First-principles data

Formula; Functional; Result
P-4m2 AlInAs2(100) [zincblende (110)] on P4/nmm Bi2OS2(001); r2SCAN+rVV10; "W_sep 0.524 J m-2; minimum atom–atom distance between film and substrate 2.43 Å; interface dipole 0.482 eV"
orthorhombic CrSBr (001) with a monoclinic Al2O3 (100) overlayer; r2SCAN+rVV10; "W_sep 0.239 J m-2; minimum atom–atom distance between film and substrate 3.36 Å; interface dipole 0.116 eV"
cubic PtIn2 (110) with an orthorhombic AuSn4 (010) overlayer; r2SCAN+rVV10; "W_sep 1.25 J m-2; minimum atom–atom distance between film and substrate 2.76 Å; Φ(AuSn4) − Φ(PtIn2) -0.156 eV"
monoclinic Nb2Se (001) with a hexagonal Ru (10-10) overlayer; r2SCAN+rVV10; "W_sep 2.83 J m-2; minimum atom–atom distance between film and substrate 2.38 Å; Φ(Ru) − Φ(Nb2Se) 1.19 eV"